How well do first-principles methods describe cubic Yb4As3?

Lattice constant a. Calculations give 8.768 Å with DFT-r2SCAN. Measurements give 8.789 Å and 8.791 Å (anti-Th3P4 type, powder, Guinier X-ray diffraction).

Density. Calculations give 9.26 g/cm³ with r2SCAN+rVV10 and 9.08 g/cm³ with DFT-r2SCAN. Measurements give 8.977 g/cm³ (anti-Th3P4 type, X-ray diffraction).